Simulation summary

PW6B95-D3(BJ)//ωB97X-D3(BJ) run on intermediate of the gas-phase ligand exchange Rh(Me-amd)(CO)2 + AlCl3 → RhCl(CO)2 + Al(Me-amd)Cl2, singlet, with both the old and the new bonds; Me-amd: N,N'-dimethylacetamidinate (remark: not checked against measurements) finished: enthalpy at 298 K relative to the separated reactants = -183.2 kJ/mol
r²SCAN run on monoclinic HfO2 (P21/c), W on Hf's site next to interstitial H, net spin 1 μB at charge +2 and 2 μB at charge +1, in a metastable form at charge +1 (remark: the spin is unsure; the pair isn't bound at some charges; this method missed its lab check) finished: transition level above valence band (+2/+1) = 2.61 eV, transition level below conduction band (+2/+1) = 1.98 eV
r2SCAN+rVV10 run on Cl-terminated Ge(100)-(2×1), one Cl per dimer atom, etch step (*Ge)2(*GeCl)GeCl + F(g) → (*Ge)2GeClF + *GeCl• (F• breaking the Ge-Ge dimer bond), surface area of 1.28 nm² per cell (remark: its electronic state is in doubt; the saddle covers only a later part of the step) finished: zero-point correction to the activation barrier (from the start of the path) = -0.01 eV, zero-point correction to the transition-state energy (relative to the separated reactants) = 0.03 eV
HSE run on 4H-SiC, As on the Si site adjacent to Sc on the Si site, charge-state-specific ground-state geometry (remark: not checked against measurements) finished: transition level above the valence band top at a hydrostatic volume change of -1.5% (+1/0) = 0.255 eV, transition level above the valence band top at a hydrostatic volume change of +1.5% (+1/0) = 0.227 eV, transition level above the valence band top at -2% biaxial strain in the (001) plane (+1/0) = 0.198 eV, transition level above the valence band top at +2% biaxial strain in the (001) plane (+1/0) = 0.112 eV, transition level above the valence band top at -1% strain under uniaxial stress along [100] in the most favourable orientation (+1/0) = 0.186 eV, transition level above the valence band top at +1% strain under uniaxial stress along [100] in the most favourable orientation (+1/0) = 0.201 eV
r²SCAN run on ordered Hf0.5Zr0.5O2 (Pc), interstitial H adjacent to interstitial H, polar orthorhombic phase, Hf and Zr in alternate (001) planes, charge -2, C1 symmetry, atom: the defect's H with the longer distance to its nearest Zr, with 2 Zr, 1 Hf, 1 H and 4 O as neighbours finished: single-atom (Einstein) wavenumber (stiffest axis, with all other atoms held) = 1566 cm-1, single-atom (Einstein) wavenumber (middle axis, with all other atoms held) = 1344 cm-1, single-atom (Einstein) wavenumber (softest axis, with all other atoms held) = 988 cm-1
r2SCAN+rVV10 run on Co adsorbed on free-standing monolayer 1T-HfS2 (remark: a shallow level, mostly set by the cell's size; depends on the cell's size; such values missed their lab check) finished: transition level above valence band (+1/0) = 1.29 eV, transition level below conduction band (+1/0) = 0.34 eV, transition level relative to the vacuum level (+1/0) = -5.42 eV
HSE run on bixbyite In2O3, N on the O site adjacent to Zn on the In site, charge-state-specific ground-state geometry (remark: the supercell may bias an open shell's anisotropy; not checked against measurements) finished: lowest principal value of the elastic dipole (positive if it expands the crystal) (charge +2, Fermi level at the valence band top) = 1.4 eV, middle principal value of the elastic dipole (positive if it expands the crystal) (charge +2, Fermi level at the valence band top) = 6.1 eV, highest principal value of the elastic dipole (positive if it expands the crystal) (charge +2, Fermi level at the valence band top) = 9.4 eV
BEEF-vdW on rev-vdW-DF2 geometries run on adsorbate-free rutile-type TiO2(110), ordered monolayer of the sulfonic acid C4H10O3S (R-SO3H → RSO3* + H*, R = butyl, H* on a surface anion) (remark: not checked against measurements; sensitive to the slab's thickness; a small difference, which magnifies errors) finished: reaction energy per added molecule (on going from 2.61 to 3.49 per nm², negative if favourable) = -1.1 eV
r²SCAN run on Na on Ru's site in amorphous Ru80P20, mean over sites (remark: not checked against measurements; a learned potential made the glass; only 1 site gave a value; sites were chosen for an easy hop of the host's atom) finished: barrier to hop into a neighbouring Ru vacancy = 0.26 eV
rev-vdW-DF2 run on decomposition step of surface-bound cyclic CCH(O)CH2CH2CHCHCH2CH2 to cyclic CCH(O)CH2CH2CCHCH2CH2 plus adsorbed H on Ir(100) finished: C-H distance in the transition state (breaking bond) = 1.50 Å, magnitude of the transition state's imaginary frequency (rigid slab) = 698 cm-1, net Bader charge on the adsorbate in the transition state = -0.74 e, zero-point correction to the forward barrier = -0.09 eV
harmonic transition-state theory on RPBE//rev-vdW-DF2 run on SiH3Cl(ad) → SiH3(ad) + Cl(ad) on Co/Si-terminated CoSi(100) precovered with CH2CHCH2 at 3.4 × 10¹⁴ cm⁻², in-plane cell area 1.17 nm² (remark: the layer rearranges into a higher form than its reference, and a lower one may exist; it may split as it lands; the reactant is unbound in this method, so this means little) finished: log10 of the forward rate constant in s⁻¹ (200 °C) = 3.8, log10 of the forward rate constant in s⁻¹ (300 °C) = 5.3, log10 of the forward rate constant in s⁻¹ (400 °C) = 6.4
RPBE on r2SCAN geometries run on NbSi2 (P6222), interstitial Sb (remark: not checked against measurements; it pushes an atom of Si off its site) finished: solution energy (against bulk Sb) = 4.49 eV